AlGa4Sb5 (I-4)
functional: WC
hole eff. mass (directional harmonic avg.): 0.054 m0